With HSE06 on r2SCAN geometries, we obtain for an O atom (bonded to 2 In and 1 Ga at 1.85 to 2.17 Å) in amorphous InGaZnO4 of low density (4.75 g/cm³) (defect-free, quenched sample 5) (remark: such values missed their lab check; a learned potential made the glass) an electric quadrupole coupling constant C_Q of the O-17 nucleus of -4.00 MHz.